Simulation summary

With MACE-MPA-0 (machine-learned potential), we obtain for Sc2O2Se [#139] a lowest optical phonon at the zone centre (negative if imaginary) of 21.50 cm⁻¹. Calculations on Zr2CN [#123] (uniaxial ε_[100] = +2.25%, ε_⊥ = 0) with vdW-DF-cx yield a lowest optical phonon at the zone centre (negative if imaginary) of 205.5 cm⁻¹. Calculations on Mg3Hg3Se2Te4 [P3m1] with PET-MAD-S 1.6 (machine-learned potential) yield a lowest optical phonon at the zone centre (negative if imaginary) of 15.65 cm⁻¹. Calculations on ordered Mg0.5Zn0.5Se [#160] with DFT (PBEsol) yield a lowest optical phonon at the zone centre (negative if imaginary) of 50.71 cm⁻¹ and a mean electronic relative permittivity of 6.013.